Computed values

Ce2Sn9As9 [R-3m] by GGA-PBE -> heat of formation -0.3 eV atom⁻¹
Al2SiCN2 [P3m1] by r2SCAN meta-GGA -> heat of formation -1.2 eV atom⁻¹
FeCrO2(OH)2 [Fdd2] by r2SCAN meta-GGA -> heat of formation -1.7 eV atom⁻¹
Rb2LiNbS4 [Fddd] by r2SCAN+rVV10 -> heat of formation -1.4 eV atom⁻¹
Pr2Ni17 [P63/mmc] by r2SCAN meta-GGA -> heat of formation -0.1 eV atom⁻¹
NbMoF6 [P4/mmm] by r2SCAN+U -> heat of formation -2.9 eV atom⁻¹
TlAgO2 [P63/mmc] by r2SCAN meta-GGA -> heat of formation -0.5 eV atom⁻¹
AlF3 [Pm-3m] by r2SCAN meta-GGA -> heat of formation -3.8 eV atom⁻¹ [measured: AlF3 (hexagonal, R-3c): formation enthalpy -1504.1 kJ/mol (298 K)]